DFT results

RPBE predicts that Ti replacing Si at the (131) twin boundary in C54-phase TiSi2 (one antisite atom per 0.73 nm², with a the shortest axis and c the longest) (remark: not checked against measurements) has an E_seg,min (from a substitutional site in bulk TiSi2, negative if bound) of -0.91 eV.